Q: What does TASK give for substitutional Si on the C site near the SiO2/4H-SiC(11-20) interface (interface 2, 2.0 Å deep in SiC (4H polytype), site with Si coordination number 4) (remark: one site in one model; a metastable level in HSE06; includes a wider rearrangement of the stack; not converged with the cell's size; its depth differs with its charge; the same calculation in HSE06 missed its lab check)?
A: The ε(+2/+1) − E_VBM, 4H-SiC is 0.71 eV.